Calculated properties

Calculations on triclinic Nb<sub>8</sub>O<sub>3</sub>(PO<sub>4</sub>)(P<sub>2</sub>O<sub>7</sub>)<sub>7</sub> [P1] with DFT-r2SCAN yield a conduction-band density-of-states effective mass of 5.1 m0, a conduction-band effective DOS at room temperature of 2.9e+20 cm⁻³, a separation between the lowest conduction band and the next one of the same spin of 0.00 eV, an absolute energy difference between the majority- and minority-spin conduction band edges of 0.04 eV, a hole effective mass of 7.6 m0 and a DOS effective mass m*<sub>DOS</sub> (holes) of 4.3 m0.

Calculations on La2MnCdAs2O2 [P-4m2] with DFT-r2SCAN yield a conduction-band density-of-states effective mass of 0.96 m0, a conduction-band effective DOS at room temperature of 2.4e+19 cm⁻³, a separation between the lowest conduction band and the next one of the same spin of 0.27 eV, a hole effective mass of 1.1 m0, a DOS effective mass m*<sub>DOS</sub> (holes) of 5.4 m0 and an effective density of states at the valence band edge at room temperature of 3.1e+20 cm⁻³.